Simulation summary

Compound; System; Functional; Remark; Barrier height from the separately adsorbed reactants [eV]
reaction Ru(Me-amd)2(CO)2* + O* → Ru(Me-amd)2(CO)* + CO2* on Ru(0001); Me-amd: N,N'-dimethylacetamidinate; r²SCAN+rVV10//rev-vdW-DF2; "the same calculation in rev-vdW-DF2 missed its lab check; only an estimate, as no saddle converged"; 1.30